r2SCAN on HSE06 geometries run on diamond (C), Os_{C} center, charge +1, spin 1/2, about D2d symmetry, nucleus: C with 4 C at 1.51 to 1.56 Å, 2.59 Å from the atom with the most spin, mean of 8 alike (remark: another electronic state than HSE06's; in a test radical the isotropic part was over 25% off the all-electron value) finished: carbon-13 contact hyperfine coupling = 28.2 MHz, b(¹³C) (where A∥ = a + 2b) = 3.44 MHz
DD-PBE0 on HSE06 geometries run on 4H-SiC, Pt_{Si} center, 4H polytype, charge 0, spin 1, on the hexagonal site of Si, about Cs symmetry, nucleus: C with 4 Si at 1.88 to 1.89 Å, 4.75 Å from the atom with the most spin, mean of 2 alike (remark: the ground state is unsure) finished: carbon-13 contact hyperfine coupling = 6.55 MHz, b(¹³C) (where A∥ = a + 2b) = 1.10 MHz, spin density integrated over the atom's Voronoi cell = 0.020 electrons